monoclinic GaAsO₄ (#14), cell parameters taken from ScAsO₄ | PBEsol | isotropic shear modulus μ (Hill approximation) 93.27 GPa | E_Hill 226.9 GPa | Poisson's ratio (Hill) 0.217 | longitudinal acoustic velocity (polycrystalline average) 6.835 km s⁻¹ | polycrystalline transverse sound velocity 4.111 km s⁻¹ | elastic Debye temperature θ_D 618.9 K
tetragonal MoMnNb₂Ta₈ (#139) | SevenNet-0 (machine-learned potential) | K_0 213 GPa
β-IrTi (#221), P = 12 GPa | HSE06 | near-Fermi-level density of states (DOS, window half-width ≈ 0.2 eV) 0.774 states/eV per atom
trigonal BiHfLaO₆ (#149) | HSE06 | calculated direct band gap 3.739 eV
InTe, sheet | r²SCAN | ionization potential 5.65 eV
cubic SiO₂ (#227), +1.5% axial strain in the [111] direction | MACE-MPA-0 (machine-learned potential) | strain-induced change in total energy 2.534 meV atom⁻¹ | longitudinal stress in uniaxial tension (+) or compression (−) 3.152 GPa
Ni5Sn (Cmmm) | MACE-MPA-0 (machine-learned potential) | atomic volume 12.3 A^3/atom
monoclinic Sn₃Cd₂Pb₃S₈ (#8) | PET-OMAD-S (machine-learned potential) | min. optical phonon freq. at Γ (imag. as negative) 40.73 1/cm
rhombohedral UKF₆ (#148) | PBEsol+SOC | magnetization M 0.10 μB/atom
orthorhombic TiSiO₄ (#65) | r²SCAN | polycrystalline transverse sound velocity 6.146 km s⁻¹ | elastic Debye temperature θ_D 973.4 K
tetragonal AlZnIr₂ (#123) | GAM | atomic volume 13.7 A^3/atom
cubic CoAu₇ (#225), cell parameters taken from Ir₇Co | HSE03 | magnetization M 0.26 μB/atom